Calculated properties

crystal, case, theory, remark, "infrared intensity (per cell, field normal to the surface) [km/mol]"
hydroxylated (101) face of α-cristobalite SiO2 with 4.9 OH nm⁻² present as single silanols, "band of the skeletal bend at CH bonded to two C and Hf (the lower in wavenumber of 2 such; 2 modes per cell) at the reacting site after the step O-Hf(C5H5)(NMe2)(OH)* + H2O → O-Hf(C5H5)(OH)2* + HNMe2 (earlier: HfCp(NMe2)3 binds at O-H and loses NMe2 as HNMe2, then H2O replaces the grafted group's NMe2 with OH, releasing HNMe2), in-plane cell area of 1.6 nm²", DFT (PBEsol), not checked against measurements; the product may have lower forms, 0.1